With LDA, we obtain for Ba2CN2Br2 [C2/m] a conduction-band effective mass of 0.42 m_0.
Calculations on a sheet of NiO2 [P63mc] (3 layers) with optPBE-vdW yield a conduction-band effective mass of 0.87 m_0.
With r2SCAN+rVV10, we obtain for Zn3Cd3SnGe5As12 [P1] (remark: doubtful: the gap is so narrow that the bands may be inverted) a conduction-band effective mass of 0.02 m_0.
With r2SCAN+D3(BJ), we obtain for a free-standing 2D crystal of WMo2Se3Te3 [Cm] (number of layers: 2) a conduction-band effective mass of 0.48 m_0.
With r2SCAN+SOC, we obtain for barium magnesium sulfide (BaMgS2) [Pnma] a conduction-band effective mass of 0.50 m_0.
Calculations on Li2GeO3 [Imm2] with HSE06 yield a conduction-band effective mass of 0.47 m_0.
Calculations on a free-standing 2D crystal of ordered ZrS1.75Se0.25 [Cm] (1-layer) with TASK yield a conduction-band effective mass of 0.53 m_0.
With PBEsol, we obtain for ordered CaAl0.75Ga0.25AsO [Cm] a conduction-band effective mass of 0.31 m_0.
Calculations on Mg6SSe5 [C2/m] with optB86b-vdW (remark: doubtful) yield a conduction-band effective mass of 0.30 m_0.
Calculations on Ba4AgAuO4F2 [C2/m] with AM05 (remark: doubtful) yield a conduction-band effective mass of 1.04 m_0.
Calculations on platinum tin molybdenum sulfide (PtSnMoS6) [P312] with r2SCAN (remark: doubtful: the gap is so narrow that the bands may be inverted) yield a conduction-band effective mass of 0.76 m_0.
Calculations on a free-standing 2D crystal of beta-TeI (number of layers: 2) with r2SCAN+D3(BJ) yield a conduction-band effective mass of 0.35 m_0.
With PBEsol, we obtain for MgPb3S2SeTe [I4mm] a conduction-band effective mass of 0.20 m_0.
Calculations on HfSn2GeO8 [Cmmm] with WC yield a conduction-band effective mass of 0.27 m_0.
With TASK, we obtain for ordered CsK0.5Rb0.5As3 [Fmm2] a conduction-band effective mass of 1.52 m_0.
Calculations on InSb5Se4Te5 [Cm] with TASK (remark: doubtful) yield a conduction-band effective mass of 0.49 m_0.
With rev-vdW-DF2, we obtain for BaPb3O4 [Pm] a conduction-band effective mass of 0.39 m_0.
With TM, we obtain for a sheet of α-ZrNCl [Pmmn] (2 layers) a conduction-band effective mass of 0.34 m_0.
With PBEsol, we obtain for BaPb3SeS3 [I4/mmm] a conduction-band effective mass of 0.15 m_0.
With rVV10, we obtain for a free-standing 2D crystal of 4H-CdBr2 (number of layers: 4) a conduction-band effective mass of 0.26 m_0.
With vdW-DF-cx, we obtain for a free-standing 2D crystal of Pb5S2I6 [C2/m] (number of layers: 2) a conduction-band effective mass of 0.37 m_0.
With PBEsol+D3(BJ), we obtain for a free-standing 2D crystal of ordered In0.5Ga0.5S0.5Se0.5 [P3m1] (1-layer) a conduction-band effective mass of 0.19 m_0.
With r2SCAN, we obtain for HfSn2SiO8 [Immm] a conduction-band effective mass of 0.33 m_0.
Calculations on PbCdSn2Se3S [Cm] with PBEsol (remark: doubtful: the gap is so narrow that the bands may be inverted) yield a conduction-band effective mass of 0.18 m_0.
Calculations on K2HgGeSe4 [I-42m] with r2SCAN yield a conduction-band effective mass of 0.45 m_0.
With PBEsol, we obtain for K4Ba4Hg4Bi3Sb [P-43m] a conduction-band effective mass of 0.17 m_0.
With r2SCAN, we obtain for Ag2Cr2SnS6 [C2/m] (remark: doubtful) a conduction-band effective mass of 0.82 m_0.
With GLLB-SC, we obtain for ordered MgGeP0.5Sb1.5 [C2] (remark: doubtful) a conduction-band effective mass of 0.12 m_0.
With r2SCAN+rVV10, we obtain for 2H-SnS2 [P-3m1] a conduction-band effective mass of 0.43 m_0.
With r2SCAN, we obtain for strontium lutetium oxide (Sr3Lu4O9) [R3] a conduction-band effective mass of 0.42 m_0.
Calculations on LuOH [R-3m] with r2SCAN+rVV10 yield a conduction-band effective mass of 0.71 m_0.
With r2SCAN+D3(BJ), we obtain for Hf2TiS3Se3 [R3] a conduction-band effective mass of 0.65 m_0.